First-principles data

MgMn3SeTe3 [Amm2], on the lattice of MgZn3SeTe3 / DFT-r2SCAN / net magnetic moment μ 1.9 μ_B/atom